{"formula": "2H-BaNiO3", "case": "biaxially strained by -0.75% in the (10-10) plane", "xc": "HSE06", "calculated band-gap energy [eV]": 3.18}
{"formula": "Li2TlSbBr6", "sg": "R-3", "xc": "GAM", "enthalpy of formation [eV per atom]": -1.10}